According to GFN1-xTB (tight binding), 3R-moly disulfide (+3.6% strain applied along the [11-20] axis) (remark: doubtful: it relaxed to a cell whose proportions differ from the given one's by over 8%) has a softest optical mode frequency at q = 0 (negative if unstable) of 228.1 cm⁻¹.

According to PBE, ordered In0.6Al0.4As0.4Sb0.6 (R3m) (under biaxial strain of -2% in the (0001) plane) has an εzz (z normal to the (0001) plane) of 1.131 %.

According to PBEsol, Sc2Au2O3Se3 (C2) (ε = +1% along [100], all other strain components zero) has an average nearest-neighbor distance ⟨dNN⟩ of 2.137 Å, a shortest Sc nearest-neighbour distance of 1.947 Å and a longest Sc–X distance (X = first-shell neighbor) of 1.947 Å.

At the PBE level, a 2D sheet of CoCrS2Br2 (remark: doubtful) shows a work function φ of 5.43 eV.